When the dissociation of [Ce(C10H12N2O8)(H2O)2]⁻ in water into [Ce(C10H12N2O8)(OH)]²⁻, H2O and H⁺ (ligand, in any protonation state: ethylenediaminetetraacetate) is calculated with ωB97M-V/SMD//B3LYP-D4 with 12 explicit outer waters (remark: this method missed its lab check; the method's mean absolute error on like measurements is 1.6 log units), the pKa at 25 °C is 13.3 and the standard Gibbs energy of reaction at 25 °C is 75.7 kJ/mol.

We ran r2SCAN on an O atom (bonded to 3 In; 2.86 Å from the defect) at interstitial H (charge -1; as H on metal; nearest metals Ga at 1.8 Å, In at 1.9 Å, Zn at 3.0 Å, In at 3.4 Å and In at 3.4 Å) in In-Ga-Zn oxide (amorphous, 3:1:1 metal atomic ratio) (remark: not checked against measurements; a learned potential made the glass; usually not the lowest form at this charge; without the cell's charged background, about 0.2 eV higher per unit of positive charge; with the core hole its sign may differ) and found that its initial-state O 1s binding-energy shift (relative to its element's mean in the defect-free film) is -0.70 eV and its initial-state O 1s binding-energy shift (relative to the same atom without the defect) is 0.04 eV.

When an O atom (bonded to 3 Ga; 3.41 Å from the defect) at interstitial H (charge -1; as H on metal; nearest metals Ga at 1.5 Å, Zn at 2.1 Å, Ga at 2.5 Å, Ga at 2.8 Å and Ga at 2.9 Å) in amorphous Ga-Zn oxide (Ga:Zn = 5:1) is calculated with LAK on r²SCAN geometries (remark: such values missed their lab check; a learned potential made the glass; usually not the lowest form at this charge), the quadrupole coupling C_Q of ¹⁷O is 3.28 MHz.

We ran HSE06 ΔSCF on r²SCAN+rVV10 geometries on a C atom (in a molecule with no bond to the surface; bonded to 3 H and N; one of 2 alike) of intact adsorbed 1,3-dimethylimidazol-2-ylidene on Si(100)-(2×1) with every dimer capped by one OH and one H, the OH groups aligned on one side of the row (coverage 0.85 × 10¹⁴ cm⁻²) (remark: the surface is metastable, as it has a lower form; at best metastable, as a reacted form is lower) and found that its core-level C 1s binding energy (from the vacuum level of the adsorbate-free surface, calibrated to one measured line) is 291.51 eV.

When zinc blende GaN with Li on 4.17% of the cation sites and Ta on 4.17% of the cation sites (stress-free, one quasi-random Ga44Li2Ta2N48 cell) is calculated with HSE06 on r²SCAN+rVV10 geometries (remark: this method missed its lab check), the calculated band gap (counting any defect levels) is 1.7 eV.

We ran HSE06//r²SCAN+rVV10 on initially bare wurtzite ZnO(10-10), after adsorbing 3.0 HCl per nm² (1.34 nm² cell) and found that its highest occupied level of the slab's upper half (relative to vacuum) is -7.64 eV and its lowest unoccupied level of the slab's upper half (relative to vacuum) is -4.63 eV.

When a Ga dangling bond (backed by three N) near the interface of SiO2 on the polar faces of Al0.25Ga0.75N (0.6 Å into the Al0.25Ga0.75N from interface 1, the metal face, (0001), of Al0.25Ga0.75N against SiO2, total charge 0, reaction: Ga-H + H′2 → Ga-H′ + HH′) is calculated with r2SCAN (remark: one path at one site in one model; not checked against measurements), the energy of the initial state relative to the neutral passivated site alone and H2 in the gas is 0.01 eV and the energy of the final state relative to the neutral passivated site alone and H2 in the gas is 0.01 eV.

We ran HISS on zirconium-site manganese (Mn_Zr) in monoclinic zirconium dioxide (P21/c, #14) (net magnetization 3 μB (q = 0), 4 μB (q = -1)) (remark: such values missed their lab check) and found that its vertical emission energy if radiative (electron capture at charge 0) is 2.57 eV and its vertical photoionization energy (electron release from charge -1) is 5.42 eV.

We ran r2SCAN on a neutral molybdenum vacancy (V_Mo) in MoSi2 (molybdenum disilicide) (I4/mmm, #139) (reference state for the removed atom: pure Mo) (remark: not checked against measurements; vacancy energies converge slowly with the cell's size in this crystal) and found that its formation energy is 4.0 eV.

We ran HSE06-D3//r²SCAN+rVV10 on SiH(NMe2)3 adsorbed on Ge(100)-(2×1), with one OH and one H on each dimer, and every OH on the same side of the row (coverage 0.78 per nm², reacted: SiC6H20N3O (with OH from the surface, unbound), 1 Si-H bond opened and 1 N-H bond formed) (remark: not checked against measurements; other products may be lower) and found that its reactive adsorption energy from the gas (negative if exothermic) is -1.54 eV.

We ran PBEsol on the band of the Si-O stretch of OH bonded to Hf and Si (one mode per cell) at the reacting site after the step Si-O-H* + HfCl4 → Si-O-HfCl3* + HCl (earlier: SiCl4 binds at O-H and loses Cl as HCl, then H2O replaces the grafted group's Cl with OH, releasing HCl (three times)) on SiO2(101) (α-cristobalite, 4.9 single silanols/nm²) (in-plane cell area of 1.6 nm²) (remark: such values missed their lab check in r2SCAN+rVV10; the product may have lower forms) and found that its harmonic wavenumber is 814 cm-1.

When the reaction NiCp(NO)* → Ni(NO)* + (Cp)* on Ni-terminated δ-Ni2Si(100) (axes b < a < c) precovered with 13.4 Si per nm² (in-plane cell area 1.05 nm²) is calculated with harmonic transition-state theory on optB88-vdW//rev-vdW-DF2 (remark: the same calculation in rev-vdW-DF2 missed its lab check on clean surfaces' barriers; the barrier may be too high, as the path starts above the reactants' lowest state; the surface itself rearranges; DFT didn't follow the whole path; may be too fast, as any rise to the separated fragments isn't counted), the log10 of the reaction probability per collision from the gas (300 °C) is 0.0.

When a Ga atom (bonded to 5 O; 3.64 Å from the defect) at an O vacancy (charge 0; the missing O was bonded to 1 In and 2 Ga; nearest metals Ga at 1.6 Å, In at 1.9 Å, Ga at 2.4 Å, Zn at 2.8 Å and In at 3.6 Å) in In-Ga-Zn oxide (amorphous, 1:2:1 metal atomic ratio) is calculated with r2SCAN (remark: such values missed their lab check; a learned potential made the glass; the sign means little, as η is near 1), the quadrupole coupling C_Q of ⁷¹Ga is 9.6 MHz and the field-gradient asymmetry η is 0.97.

We ran r2SCAN on an ordered alloy with Bi substituting for 1 of 8 N atoms in AlN (aluminum nitride) (P63mc, #186) (wurtzite, charge-neutral Al8N7Bi supercell, space group P3m1, (10-10)[-12-10] shear, other stress components relaxed) and found that its distance between the Al-N neighbours that the load stretches most (at 14% shear strain) is 2.149 Å, its distance between the Al-N neighbours that the load stretches most (at 15.5% shear strain) is 2.194 Å and its distance between the Al-N neighbours that the load stretches most (at 17.5% shear strain) is 2.263 Å.

We ran TASK on an O dangling bond (backed by one Si) with added F near the interface of SiO2 on Si0.75Ge0.25(001) strained to Si (5.4 Å into the amorphous SiO2 from interface 1) (remark: one site in one model; one charge is only metastable; a lower structure may be missing; the passivant doesn't stay bonded at the defect; the defect moves or rebonds away from this site; the same calculation in HSE06 missed its lab check) and found that its transition level above valence band of Si0.75Ge0.25 (0/-1) is -1.52 eV and its transition level above valence band of Si0.75Ge0.25 (-1/-2) is 0.89 eV.

We ran rev-vdW-DF2 on outward diffusion of Cl at the Al/Ni-terminated NiAl(110) surface (1.4 Cl atoms/nm², from its most stable site 2.15 to 4.3 Å deep to that on the surface) (remark: not checked against measurements; the saddle leads to a state with a displaced host atom; not the effective barrier, as the route passes a lower minimum that would trap the atom) and found that its energy of the saddle point relative to the starting site (without zero-point energy) is 0.10 eV.

We ran HSE06 ΔSCF on r²SCAN geometries on an In atom (with a share of the trapped electrons; neighbours O at 2.17, 2.21, 2.28, 2.29 and 2.33 Å; nearest metal In at 2.84 Å; 3.04 Å from the defect) at interstitial H (charge -1; as a hydroxyl; nearest metals Zn at 2.5 Å, In at 2.7 Å, In at 2.8 Å, In at 3.0 Å and Zn at 3.1 Å) in In-Ga-Zn oxide (amorphous, 2:1:2 metal atomic ratio) (remark: not checked against measurements; a learned potential made the glass; metals trap two of the electrons, and in HSE06 such forms are almost never as stable as charge +1; includes a lasting rearrangement of the glass; without the cell's charged background, about 0.2 eV higher per unit of positive charge) and found that its core-level In 3d binding-energy shift (relative to its element's mean in the defect-free film) is 0.01 eV.

We ran r²SCAN-D4/SMD//B3LYP-D4 on the aqueous Si-N bond-breaking etch reaction between two HF molecules and the Si(NH2)F2-NHSiH3 cluster model of SiN_x (microsolvated by 3 additional H2O, c(preassociated etchant) = 1 mol/L, associative path) (remark: this method missed its lab check; no saddle was found, so a constrained structure stands in for it) and found that its Gibbs energy of the fourth transition state relative to the separated reactants (Si-N breaks, 25 °C) is -69.1 kJ/mol.

When the vacancy-tantalum pair (V_S–Ta_W) in 2H-tungsten disulphide (P63/mmc, #194) (2H polytype, experimental lattice constants, charge state -1) is calculated with r2SCAN (remark: such values missed their lab check, which had only other elements), the initial-state S 2p binding-energy shift from the perfect crystal (mean over 2 atoms 3.9 Å from the defect's centre) is -0.40 eV and the initial-state W 4f binding-energy shift from the perfect crystal (mean over 2 atoms 4.1 Å from the defect's centre) is -0.50 eV.

When Sc on Al's site in V2AlC (P63/mmc) is calculated with r2SCAN (remark: not checked against measurements), the solution energy (against bulk Sc and bulk Al) is 0.96 eV.

When a Ga atom (bonded to 5 O; 3.16 Å from the defect) at interstitial H (charge -1; as a hydroxyl; nearest metals Ga at 2.4 Å, In at 2.7 Å, Ga at 2.8 Å, Ga at 3.1 Å and Ga at 3.2 Å) in indium gallium oxide (amorphous, 1 In per 2 Ga) is calculated with r2SCAN (remark: such values missed their lab check; a learned potential made the glass; metals trap two of the electrons, and in HSE06 such forms are almost never as stable as charge +1; includes a lasting rearrangement of the glass), the quadrupole coupling C_Q of ⁷¹Ga is -31.7 MHz and the field-gradient asymmetry η is 0.55.

We ran HISS on gallium-site silver (Ag_Ga) in zincblende gallium(III) phosphide (net magnetization 3 μB (q = +1), 2 μB (q = 0)) (remark: the spin is unsure; such values missed their lab check) and found that its relaxation energy (charge +1, from the geometry of charge 0) is 0.16 eV, its Huang Rhys factor (charge +1, from the geometry of charge 0) is 8.6, its effective phonon energy (charge +1, along the +1/0 configuration coordinate) is 17 meV, its relaxation energy (charge 0, from the geometry of charge +1) is 0.18 eV, its Huang Rhys factor (charge 0, from the geometry of charge +1) is 8.7 and its effective phonon energy (charge 0, along the +1/0 configuration coordinate) is 18 meV.

When AlH3(N(CH3)3) adsorbed at the mixed Al–Co termination of CoAl(110) in the presence of 3.3 pre-adsorbed PF3 per nm² (in-plane cell area 0.91 nm²) is calculated with r²SCAN+rVV10//rev-vdW-DF2 (remark: the same calculation in rev-vdW-DF2 missed its lab check on clean surfaces; the slab's lower magnetic state isn't used), the adsorption energy (negative if bound) is -3.91 eV.

We ran r2SCAN on near-interface N_O in an a-Al2O3/a-In3GaZn2O8 stack (a-In3GaZn2O8 side, 2.4 Å from interface 1, local coordination 2 Ga + 1 Zn) (remark: one site in one model; includes a wider rearrangement of the stack; not converged with the cell's size; the same calculation in HSE06 missed its lab check) and found that its effective correlation energy U (charge +3) is 0.21 eV, its effective correlation energy U (charge +2) is 0.25 eV, its effective correlation energy U (charge +1) is -0.94 eV and its effective correlation energy U (charge 0) is 0.84 eV.

We ran rev-vdW-DF2 on the reaction Al(CH3)2Cl* + CuCl* → Al(CH3)2Cl2* + Cu* on Al/Cu-terminated η2-CuAl(001) (axes b < c < a) (remark: this method missed its lab check) and found that its activation barrier from the separately adsorbed reactants is 0.86 eV.

We ran r²SCAN with a full core hole on an O atom (neighbours Ga at 1.91 Å (which has 5 O), Zn at 1.96 Å (4 O), Zn at 1.97 Å (4 O), Zn at 2.29 Å (4 O)) in gallium zinc oxide (amorphous, 1 Ga per 1 Zn) (quenched, defect-free, sample ID 3, 1 eV broadening applied, energy calibrant: measured ZnO peak) (remark: not checked against measurements; a learned potential made the glass) and found that its peak cross-section of the O K-edge absorption (1st of 2 peaks) is 1.32 Mb and its peak cross-section of the O K-edge absorption (2nd of 2 peaks) is 0.56 Mb.

We ran r²SCAN+rVV10 on the band of the Ru-C stretch of CH bonded to two C, Pt and Ru (mixed with the skeletal bend at CH bonded to two C, Pt and Ru; 2 modes per cell) at the reacting site after the step Pt(MeCp)Me3 → C9H15Pt* + H* (Pt(MeCp)Me3 dissociates at a C-H bond of the ring's methyl) on clean Ru(0001) (in-plane cell area of 1.0 nm²) (remark: the product may have lower forms) and found that its mean length of the stretching bonds is 2.249 Å, its Cartesian force constant between the bond's two atoms (along the bond) is 3.1 eV/Å² and its share of the named motion in the band is 26 %.

We ran r²SCAN on r²SCAN+rVV10 geometries on a freestanding (001)-oriented monoclinic Hf0.5Zr0.5O2 (P21/c) thin film with a thickness of 2 cation layers (alternating planes of hafnium and zirconium, uptake of 2 H2O per 27 Å² cell on each face) (remark: the same calculation in r2SCAN+rVV10 missed its lab check) and found that its surface energy (mean of both faces, relative to the crystal and free H2O at 0 K) is -0.1 J/m2.

When interstitial B at the coincidence interface of IrAl(110) with O-terminated α-quartz SiO2(0001) (areal solute density 1/1.27 nm⁻², commensurate 10:6 surface cells, θ = 0°, ε(SiO2) = 1.4%, -0.6%) is calculated with RPBE (remark: not checked against measurements; an idealized interface, with no sites tried inside the SiO2; the partner has distorted), the segregation energy from an interstitial site in bulk IrAl (negative if bound) (most stable site) is -5.12 eV.

When a surface O atom (bonded to 5 La; 3.3 Å below the adsorbate-free surface's top heavy atom) beside reacted HCOOH (split into CHO2 (on La) and H (on O)) on hydroxylated hexagonal La2O3(0001), with 10.0 OH per nm² (coverage 0.83 per nm²) is calculated with HSE06 ΔSCF on r²SCAN+rVV10 geometries (remark: its lab check passed, but had no case like this; one of several forms of this termination; the surface is metastable, as it has a lower form; other products may be lower; a little less sure, as it converged slowly), the core-level O 1s binding energy (from the vacuum level of the adsorbate-free surface, calibrated to one measured line) is 531.71 eV.

We ran r²SCAN+rVV10 on tin-doped wurtzite Zn0.67Mg0.33O (4.17% of the cation sites) with 4.17% compensating cation vacancies (zero external stress, single Zn28Mg16Sn2O48 SQS cell, lowest-lying free (unconstrained) switching path found, 48-f.u. cell) and found that its volume per cation site (at the transition state) is 22.84 Å³, its c/a ratio (at the transition state) is 1.355 and its calculated band gap (at the transition state) is 2.0 eV.

We ran LAK on r²SCAN geometries on an In atom (bonded to 6 O; 2.90 Å from the defect) at interstitial H (charge +1; as a hydroxyl; nearest metals Ga at 2.5 Å, Zn at 2.6 Å, Zn at 2.8 Å, In at 2.9 Å and In at 2.9 Å) in In-Ga-Zn oxide (amorphous, 2:3:1 metal atomic ratio) (remark: such values missed their lab check, which had only other elements; a learned potential made the glass) and found that its quadrupole coupling C_Q of ¹¹⁵In is -119 MHz.